{"formula": "Pb5Zn2F14", "sg": "Cmce", "case": "element: F, temperature: 800, vacancies: 0", "xc": "PET-MAD corrected by r2SCAN, by classical dynamics", "log Dtr (or upper bound) for F in the ideal lattice from DFT-corrected MLIP MD at T = 800 K [cm²/s]": -6.18, "log₁₀ σ_F (ionic, 800 K, perfect crystal, value or upper limit) [log₁₀ of S/cm]": -0.98, "activation energy of fluorine self-diffusion in the defect-free crystal from molecular dynamics with a DFT-corrected interatomic potential [eV]": 0.71}
{"formula": "KTlF₄", "sg": "P4/mmm", "case": "element: F, temperature: 800, vacancies: 0", "xc": "PET-MAD corrected by r2SCAN, by classical dynamics", "log Dtr (or upper bound) for F in the ideal lattice from DFT-corrected MLIP MD at T = 800 K [cm²/s]": -5.11, "log₁₀ σ_F (ionic, 800 K, perfect crystal, value or upper limit) [log₁₀ of S/cm]": -0.10, "activation energy of fluorine self-diffusion in the defect-free crystal from molecular dynamics with a DFT-corrected interatomic potential [eV]": 0.20}